First-principles data

| crystal | symmetry | theory | atomic volume [Å^3/atom] |
|---|---|---|---|
| BiAlO3 | Pcca | MS1 | 13.5 |